[DFT (r2SCAN)] orthorhombic Sr₂Cu₃O₅ in No. 65, +1.6% strain along the [100] axis, no transverse cell relaxation: mean nearest-neighbour distance = 2.050 angstrom, shortest Cu–neighbor distance in the first coordination shell = 1.884 angstrom, distance from Cu to its farthest first-shell neighbor = 1.990 angstrom
[DFT (r2SCAN)] delta-tungsten mononitride, shear strain of +4.5% between the [0001] and [11̄00] directions: mean nearest-neighbour distance = 2.146 angstrom, shortest W–neighbor distance in the first coordination shell = 2.146 angstrom, distance from W to its farthest first-shell neighbor = 2.245 angstrom
[hybrid DFT (HSE06)] TlCaSbCl6 in P312, on the lattice of CsCaSbCl6: mean nearest-neighbour distance = 2.773 angstrom, average Tl-site bond length (6 nearest neighbors) = 3.484 angstrom
[DFT (PBEsol)] hexagonal LaNi₅ (lanthanum pentanickel) in No. 191, in the unit cell of PuNi₅: mean nearest-neighbour distance = 2.453 angstrom, average La-site bond length (18 nearest neighbors) = 2.982 angstrom
[r2SCAN+D3(BJ)] Sc2OIBr in C2/m, on the lattice of Y2OIBr: mean nearest-neighbour distance = 2.385 angstrom, average Sc-site bond length (first coordination sphere) = 2.162 angstrom
[DFT (r2SCAN)] cubic Ir₃Cd₇ in No. 229, (111) biaxial strain, ε∥ = -1.5%, ε⊥ = 0: mean nearest-neighbour distance = 2.730 angstrom, shortest Ir–neighbor distance in the first coordination shell = 2.703 angstrom, distance from Ir to its farthest first-shell neighbor = 2.785 angstrom
[DFT (r2SCAN)] AgInSn in F-43m, on the lattice of CuInSn: mean nearest-neighbour distance = 2.751 angstrom, average Ag-site bond length (8 nearest neighbors) = 2.751 angstrom
[HSE06+D3] monoclinic CCl₃F₃Ge in No. 12, +3% strain along the [100] axis, no transverse cell relaxation: mean nearest-neighbour distance = 1.713 angstrom, shortest F–neighbor distance in the first coordination shell = 1.341 angstrom, distance from F to its farthest first-shell neighbor = 1.344 angstrom